First-principles data

| crystal | space group | system | experimental value | theory | remark | work function Φ [eV] |
|---|---|---|---|---|---|---|
| NbMoS4 | Pmma | nanosheet, 1 ML | - | PBE+D2 | - | 5.98 |
| ZrSi2 (110) | Fddd | t_film = 8.8 Å | ZrSi2 (Cmcm): work function = 4.1 eV | DFT-r2SCAN | - | 3.84 |
| ZrBeSi (11-20) | P63/mmc | t_film = 5.6 Å | - | DFT (LDA) | - | 4.39 |
| hcp Li (0001) | P63/mmc | t_film = 5.1 Å | Li (bcc, Im-3m): work function = 2.9 eV (polycrystal, field emission) | rSCAN | - | 3.44 |
| WSSe | R3m | sheet, 5 layers | - | PBE+D3(BJ) | doubtful | 5.58 |
| TiW2 (100) | Fmmm | t_film = 4.7 Å | - | DFT-PBEsol | - | 3.72 |
| TiMoN2 (11-20) | P-6m2 | t_film = 7.0 Å | - | DFT-PBEsol | - | 3.49 |
| MoTeSe | - | nanosheet | - | rSCAN | - | 4.84 |
| AlCu | - | (110)-oriented slab, around 14 angstroms thick, outermost aluminum swapped out for tin | - | DFT (LDA) | - | 4.18 |
| DyCoSi (100) | Pnma | t_film = 3.5 Å | - | DFT-PBE | - | 3.22 |
| NiZnSn8 (100) | C222 | t_film = 9.7 Å | - | DFT-PBEsol | - | 4.17 |
| HfZrN2 (110) | P4/mmm | t_film = 6.8 Å | - | DFT-PBE | - | 2.26 |
| Co3Pd (100) | Imm2 | t_film = 5.1 Å | - | DFT-PBEsol | - | 4.54 |
| TiTa3C3 (11-20) | R3m | t_film = 6.1 Å | - | DFT (LDA) | - | 4.09 |
| HfMo2S6 | - | nanosheet | - | DFT-r2SCAN | - | 5.67 |
| CoNiSi2 (010) | Pmc21 | t_film = 11.5 Å | - | DFT-PBEsol | - | 4.26 |
| SnP (100) | I4mm | t_film = 7.6 Å | - | PW91 | - | 4.65 |
| Ti3AgS3 (0001) | P63/mmc | t_film = 4.5 Å | - | DFT (LDA) | - | 4.23 |
| Heusler MnAu2Al (110) | - | t_film = 6.8 Å | - | DFT (LDA) | - | 4.80 |
| HfSSe | - | neutral missing Se atom (site 1 of 3) in a sheet, cell size N_atoms = 27 | - | DFT (LDA) | - | 5.19 |
| NbFeSb | F-43m | (110) surface, 12.6 Å film | - | PBEsol+U | doubtful | 4.21 |
| NbWGe2Si2 (100) | C2/m | t_film = 4.1 Å | - | DFT-PBEsol | - | 4.44 |
| WMoN2 (11-20) | P3m1 | t_film = 7.2 Å | - | DFT (LDA) | - | 4.46 |
| Sn2TeSSe2 | P2/m | nanosheet, 2-layer slab | - | optB88-vdW | - | 5.44 |